| Formula | Symmetry | System | Method | Remark | Result |
|---|---|---|---|---|---|
| amorphous SiO₂ with 4.1 OH/nm² | - | band of the Si-O stretch of OH bonded to Si (mixed with the bend of OH bonded to Si; motion of the slab's own bonds; the higher in wavenumber of 2 such; one mode per cell) at the reacting site before the step O-H* + SiMe3(OEt) → O-SiMe2(OEt)* + CH4, 1.5 nm² per periodic cell | DFT-PBEsol | such values missed their lab check in r2SCAN+rVV10; one small patch, and a learned potential made the glass | ω_harm 1057 cm⁻¹ |
| bare Mo(110) surface | - | band of the bend of CH bonded to two C and Ru (the 2nd highest in wavenumber of 6 such; one mode per cell) at the reacting site after the step RuCp2 → Ru(C5H5)* + C5H5*, 1.1 nm² per periodic cell | rev-vdW-DF2 | not checked against measurements; the product may have lower forms | IR band intensity per simulation cell (electric field along the surface normal) 0.0 km/mol |
| transition state of the gas-phase silylation Cu(dmap)2 + SiH2Cl2 → Cu(SiHCl2)(dmap) + Hdmap | - | doublet path, step 2 of 2; Hdmap: 1-dimethylamino-2-propanol, dmap: 1-dimethylamino-2-propoxide | ωB97X-D3(BJ) | - | hydrogen–oxygen distance for the bond that the reaction forms 1.02 Å; Mayer bond index of the H-O bond that the reaction creates 0.75 |
| Si–O cleavage reaction Si(OSiH₃)(CH₃)₂–OSiH₃ + 2 HF in water (cluster model of low-k OSG) | - | 3 extra explicit H2O, [preassociated etchant] = 1 M, associative alternative to the lowest-energy path found | ωB97M-V/C-PCM//B3LYP-D4 | this method missed its lab check | Gibbs free energy of activation ΔG‡ at 25 °C for the greatest climb from the reactants or any previously reached minimum 87.0 kJ mol⁻¹ |
| titanium monosilicide | Pnma | substitutional Pd on the Ti site (PdTi), chemical potentials bounded by the elemental phases or spontaneous vacancy formation, competing compounds not considered | optB86b-vdW on r²SCAN geometries | not checked against measurements | solution energy of Pd under Ti-rich conditions, relative to bulk Pd 1.85 eV; solution energy of Pd under Si-rich conditions, relative to bulk Pd 0.30 eV |
| an SnS-type monolayer of GeSe | - | at -2% strain along the armchair axis with the other axis held, in a form that is relaxed from a start with the two planes slid opposite ways, and the metals close together between the chalcogens, on the polar form's lattice | DFT-PBEsol | not checked against measurements; the gap closes, so it's sensitive to the k-mesh | total-energy difference E − E(polar) 153.32 meV per 4-atom cell |
| ML SnS₂/ML Al₂Se₃ vdW heterostructure (Al₂Se₃ in the polar α-In₂Se₃ phase) | - | 1×1 stacked on 1×1, lattice mismatch accommodated by straining the polar layer, polarized away from SnS₂ with its sixfold-coordinated side in contact | rev-vdW-DF2 with spin-orbit coupling | not checked against measurements | valence band maximum of SnS₂ relative to that of the polar layer -0.510 eV; valence band maximum of SnS₂ relative to the vacuum level below the polar layer -5.046 eV; conduction-band offset (CBO) of SnS₂ with respect to the polar layer -0.457 eV; lowest conduction-band energy of SnS₂ referred to the vacuum on the polar-layer side of the heterostructure -3.550 eV |
| gas-phase reaction ReCp(CO)2(NCMe) → ReCp(CO)(NCMe) + CO | - | NCMe: acetonitrile | a collision-limit estimate on CCSD(T)//PBE0-D3(BJ) | not checked against measurements; a ground state's spin is unsure | upper-bound log10 k(p→∞) at 400 °C, with k in s⁻¹ -2.3 |